First-principles data

With PET-OMat-S+D3(BJ) (machine-learned potential), we obtain for ordered InP0.125As0.875 (space group R3, no. 146) (-0.75% strain applied along the [1-100] axis) a volume per atom of 25.4 Å³/atom.